First-principles data

amorphous InGaZnO4, Zn atom (bonded to 4 O; to 5 O without the defect; 2.31 Å from the defect) at an O vacancy (charge 0; the missing O was bonded to 1 In, 1 Ga and 2 Zn; nearest metals Ga at 1.7 Å, Zn at 1.8 Å, Zn at 2.3 Å, In at 2.4 Å and Zn at 3.2 Å) by HSE06 on r2SCAN geometries (remark: such values missed their lab check; a learned potential made the glass) -> quadrupole coupling C_Q of ⁶⁷Zn -35.5 MHz